Calculated properties

Within DFT-PBEsol, Pb2CdS2Se (P-3m1) is found to have an elastic constant C13 of 50.73 GPa, an elastic constant C33 of 91.20 GPa, an elastic constant C44 of 32.81 GPa, a Poisson's ratio (Hill) of 0.330, a polycrystalline longitudinal sound velocity of 3.582 km/s and a transverse elastic wave velocity in the polycrystal of 1.806 km/s.

ordered Rb3Au2Br0.5Cl0.5 (I4/mmm, No. 139) was studied in DFT-HSE06, where its elastic constant C13 equals 6.64 GPa, its elastic constant C33 equals 27.93 GPa, its elastic constant C44 equals 6.14 GPa, its Poisson's ratio (Hill) equals 0.259, its polycrystalline longitudinal sound velocity equals 2.069 km/s and its transverse elastic wave velocity in the polycrystal equals 1.180 km/s.

CsNaLi2Te2 (P4mm) was studied in DFT-PBEsol, where its elastic constant C13 equals 11.14 GPa, its elastic constant C33 equals 22.85 GPa, its elastic constant C44 equals 2.75 GPa, its Poisson's ratio (Hill) equals 0.320, its polycrystalline longitudinal sound velocity equals 2.616 km/s and its transverse elastic wave velocity in the polycrystal equals 1.345 km/s.

Ti2GeN (R-3m, No. 166) was studied in HISS, where its elastic constant C13 equals 113.2 GPa, its elastic constant C33 equals 353.0 GPa, its elastic constant C44 equals 22.51 GPa, its Poisson's ratio (Hill) equals 0.390, its polycrystalline longitudinal sound velocity equals 6.464 km/s and its transverse elastic wave velocity in the polycrystal equals 2.743 km/s.

Sc2SnSe (R-3m, No. 166) was studied in DFT (LDA), where its elastic constant C13 equals 84.01 GPa, its elastic constant C33 equals 114.2 GPa, its elastic constant C44 equals 58.08 GPa, its Poisson's ratio (Hill) equals 0.391, its polycrystalline longitudinal sound velocity equals 4.381 km/s and its transverse elastic wave velocity in the polycrystal equals 1.853 km/s.

IrPt2Sn (P4/mmm, No. 123) was studied in DFT-HSE06, where its elastic constant C13 equals 189.7 GPa, its elastic constant C33 equals 373.3 GPa, its elastic constant C44 equals 113.6 GPa, its Poisson's ratio (Hill) equals 0.320, its polycrystalline longitudinal sound velocity equals 4.591 km/s and its transverse elastic wave velocity in the polycrystal equals 2.361 km/s.

Sn3S5Se (R3, No. 146) was studied in rVV10, where its elastic constant C13 equals 17.33 GPa, its elastic constant C33 equals 32.38 GPa, its elastic constant C44 equals 9.85 GPa and its Poisson's ratio (Hill) equals 0.266.

Within DFT-PBEsol, SnZn4Se5 (I-4, No. 82) is found to have an elastic constant C13 of 49.00 GPa, an elastic constant C33 of 75.16 GPa, an elastic constant C44 of 4.05 GPa, a Poisson's ratio (Hill) of 0.441, a polycrystalline longitudinal sound velocity of 3.530 km/s and a transverse elastic wave velocity in the polycrystal of 1.149 km/s.